Formula; Symmetry; System; Method; Remark; Result
amorphous Ga-Zn oxide (Ga:Zn = 2:1); -; "O atom (bonded to 3 Ga; 3.11 Å from the defect) at an O vacancy (charge +2; the missing O was bonded to 1 Ga and 2 Zn; nearest metals Ga at 1.9 Å, Zn at 2.9 Å, Ga at 2.9 Å, Zn at 3.0 Å and Zn at 3.1 Å)"; LAK on r2SCAN geometries; "such values missed their lab check; a learned potential made the glass; the sign means little, as η is near 1"; quadrupole coupling C_Q of ¹⁷O 4.14 MHz
clean (0001) face of Al₂O₃ in the alpha phase; -; "C atom (in C2H6N; bonded to 3 H and N; one of 2 alike) of the adsorbed product of the step SiMe3(NMe2) → SiMe3* + NMe2*, surface coverage 0.73 nm⁻²"; r2SCAN+rVV10; the product may have lower forms; "shortest bond length C-H 1.09 Å; longest bond length C-H 1.11 Å; bond length C-N 1.45 Å; height above the adsorbate-free surface's top heavy atom 3.0 Å"
RuO3 adsorbed on Ru(0001) precovered with 5.9 I per nm²; -; 1.02 nm² cell; optB88-vdW//rev-vdW-DF2; the same calculation in rev-vdW-DF2 missed its lab check on clean surfaces; "adsorption energy (negative if bound) -2.92 eV; change in adsorption energy from the clean surface (positive if weaker) 1.96 eV"
amorphous In-Ga-Zn oxide (In:Ga:Zn = 1:3:6); -; Zn atom (bonded to 4 O at 1.93 to 2.03 Å), defect-free, quenched sample 2; r2SCAN with semicore states; "such values missed their lab check; a learned potential made the glass; the sign means little, as η is near 1"; quadrupole coupling C_Q of ⁶⁷Zn -15.6 MHz
Ir; Fm3̄m; Au substituting for Ir at the unstable stacking fault for 1/6[112̄] slip on (111); r2SCAN; not checked against measurements; "segregation energy (on the site nearest the fault plane, negative if bound) -0.334 eV; change in the fault energy per 1% of sites (estimated for a dilute random solution) -11.2 mJ/m²"
SiH4 adsorbed on Ge(100)-(2×1), with one Cl on each dimer atom; -; coverage 0.78 per nm², intact; r2SCAN+rVV10; not checked against measurements; adsorption energy (negative if bound) -0.13 eV
GaAs; F-43m; P on As's site at the antiphase boundary on (110), after sliding sideways from the ideal structure, charge 0; HSE06 on r2SCAN geometries (VASP); "not checked against measurements; the reference site may not be converged"; "segregation energy (on the site nearest the fault plane, negative if bound) 0.025 eV; segregation energy (on the lowest site near the fault, negative if bound) -0.023 eV"
amorphous ZrF₄; -; reaction ZrCl* + 3 F* → Zr vacancy + ZrF3Cl(g) at a top Zr atom (originally bonded to 6 F), surface unit cell of 1.39 nm²; ωB97M-V//r2SCAN+rVV10; "not checked against measurements; one site of one small amorphous model"; desorption energy of the etch product 2.91 eV